Task: estimate the PBE result for Cs2LaYZn2Te6 (space group C2/m).
Answer: average bond length from La to its 6 closest atoms 3.224 Å and average bond length from Y to its 6 closest atoms 3.108 Å